First-principles data

NbW6Mo5 (001) [Immm], 13.4-Å-thick slab; PET-OMAD-S (machine-learned potential); E_surf: 3.3 J m⁻²
PtAl2, thin (311)-oriented layer, with a thickness of about 7 Å; SOGGA; near-Fermi-level density of states (DOS, window half-width ≈ 0.2 eV): 0.529 states/eV per atom
PtAgF4 [Fmmm]; GGA-PBEsol; near-Fermi-level density of states (DOS, window half-width ≈ 0.4 eV): 1.017 states/eV per atom
ErAu4 (110) [I4/m], 9.4-Å-thick slab; PET-OMat-S (machine-learned potential); E_surf: 0.9 J m⁻²
IrCo5 (10-10) [P-62m], 3.8-Å-thick slab; GGA-PBEsol; E_surf: 2.9 J m⁻²
Zn2In3 [P63/mmc], neutral In-on-Zn antisite defect (InZn), 30-site supercell, μ_Zn at the Zn-rich limit; r²SCAN (remark: doubtful); defect formation enthalpy ΔHf: 0.1 eV
Mg2In9Sn [P4/mmm], neutral In vacancy defect (VIn) (site 2 of 4), simulation box of 24 atoms; r²SCAN; near-Fermi-level density of states (DOS, window half-width ≈ 0.4 eV): 0.420 states/eV per atom
Rb4BeP2 [R-3m]; r2SCAN+SOC; hole effective mass (harmonic mean over directions): 1.979 mₑ